When a C atom (in C6H18HfN3; bonded to 3 H and N; one of 6 alike) of the adsorbed product of the step O-H* + HfCp(NMe2)3 → O-Hf(NMe2)3* + CpH on α-cristobalite SiO2(101) with 4.9 single silanols per nm² (coverage 0.61 per nm²) is calculated with r²SCAN ΔSCF on r²SCAN+rVV10 geometries (remark: not checked against measurements; the product may have lower forms), the core-level C 1s binding-energy shift (relative to C bonded to 3 H and N in gaseous HfCp(NMe2)3) is 0.03 eV, the initial-state part of the C 1s shift (relative to C bonded to 3 H and N in gaseous HfCp(NMe2)3) is 0.47 eV and the final-state (screening) part of the C 1s shift (relative to C bonded to 3 H and N in gaseous HfCp(NMe2)3) is -0.44 eV.